At the r²SCAN level, cerussite (CO3Pb) shows a mean Bader basin volume V_Bader of Pb of 20.9 Å³, a mean Bader basin volume V_Bader of C of 3.0 Å³ and a mean Bader basin volume V_Bader of O of 14.5 Å³. At the r²SCAN level, Al3Au2NiScZr2 [Amm2] shows a number of 3d electrons per scandium atom in filled states of 1.8, a barycentre of the filled part of the Sc 3d band referenced to the Fermi energy of -2.02 eV, a number of 4d electrons per zirconium atom in filled states of 3.1, a barycentre of the filled part of the Zr 4d band referenced to the Fermi energy of -2.15 eV, a number of 3d electrons per nickel atom in filled states of 8.8 and a barycentre of the filled part of the Ni 3d band referenced to the Fermi energy of -2.35 eV. According to r2SCAN+rVV10 shifted to the HSE06 gap, C15H15NO6S [P-1] has a long-wavelength index of refraction of 1.78, an ion-clamped dielectric constant of 3.17, a refractive index n (λ = 589 nm) of 1.86, a birefringence in the long-wavelength limit of 0.492, a birefringence at a wavelength of 589 nm of 0.625 and an Abbe number Vd of 11. At the r²SCAN level, Cu12GaAl3 [P4/mmm] shows a mean Bader basin volume V_Bader of Cu of 13.2 Å³, a mean Bader basin volume V_Bader of Ga of 12.8 Å³ and a mean Bader basin volume V_Bader of Al of 7.2 Å³. At the r2SCAN+rVV10 level, Ba2BiCl [R-3m] shows a formation energy from the elements of -1.84 eV per atom. At the r2SCAN+rVV10 level, La3AlO [Cmcm] shows a theoretical density of 5.97 g cm⁻³. At the r²SCAN level, Ca3Ga2Si [Pnma] shows a Ca 3d PDOS at EF (states/eV/Ca atom) of 0.54, a Ga 4s PDOS at EF (states/eV/Ga atom) of 0.032, a Ga 4p PDOS at EF (states/eV/Ga atom) of 0.62 and a Si 3p PDOS at EF (states/eV/Si atom) of 0.35. According to HSE, CoF12Sb2 [P-1] has a maximum absolute site-projected moment within Co spheres of 2.67 μ_B. At the r²SCAN level, TaV2Mo [P4/mmm] shows a bare Drude plasma energy of 6.03 eV, a smallest principal Drude plasma energy ħω_p of 5.06 eV, an energy of the lowest-lying plasmon of 11.08 eV, an αs (opaque sample) of 35 %, a visible transmittance T_vis at a film thickness of 10 nm of 16 % and a bandwidth of hyperbolic dispersion of 0.00 eV. At the r²SCAN level, AlCu2RuSc4 [R-3m] shows a number of 3p electrons per aluminum atom in filled states of 2.8 and a barycentre of the filled part of the Al 3p band referenced to the Fermi energy of -2.17 eV. According to r²SCAN, CFe2Ge2Zr2 [C2/m] has a mean net atomic charge of Zr from Bader analysis of 1.66 e, a mean net atomic charge of Fe from Bader analysis of 0.24 e, a mean net atomic charge of Ge from Bader analysis of -1.04 e and a mean net atomic charge of C from Bader analysis of -1.74 e. According to r2SCAN+rVV10, ordered K0.5Na0.5InBr4 [I-4m2] has an ab-plane hole mass of 6.7 m0 and a c-axis hole mass mh,c of 2.1 m0. At the r²SCAN level, Ac2O5PtRa [P4/mbm] shows a computed min. direct gap of 3.17 eV and a computed band gap with SOC of 2.63 eV. At the r2SCAN+rVV10 shifted to the HSE06 gap level, C4H12Cl4S2Sn [P2_1/c] shows a direct absorption onset at α = 1 μm⁻¹ of 4.13 eV, a computed absorption onset relative to the band gap of 0.30 eV, a direct absorption onset at α = 10 μm⁻¹ of 4.40 eV, an optical absorption coefficient for vertical transitions at a wavelength of 589 nm of 0.00 per μm and an ideal solar cell efficiency for a 0.5 μm thick absorber with direct absorption only of 0.0 %. According to r2SCAN+U, Na3Li3Ti2F12 [P-1] has a net spin moment of 0.10 μB per atom. At the r2SCAN+rVV10 level, PdTeSe3 [P-1] shows an elastic tensor component C11 of 45.4 GPa, an elastic tensor component C12 of 5.7 GPa, an elastic tensor component C13 of 0.6 GPa, an elastic tensor component C22 of 96.1 GPa, an elastic tensor component C23 of 23.3 GPa and an elastic tensor component C33 of 51.0 GPa.